KCsC2N10O4 [P1] / hybrid DFT (HSE06) / mean separation ⟨d⟩ between cesium and its 8 closest neighbors: 3.276 Å
Na10KCsAs4 [C2/m] / DFT (PBEsol) / mean separation ⟨d⟩ between cesium and its 8 closest neighbors: 3.819 Å / mean separation ⟨d⟩ between potassium and its 8 closest neighbors: 3.801 Å
Cs2RbI3Br6 [C2/m] / DFT (r2SCAN) / mean separation ⟨d⟩ between cesium and its 8 closest neighbors: 3.823 Å / mean separation ⟨d⟩ between rubidium and its 8 closest neighbors: 3.755 Å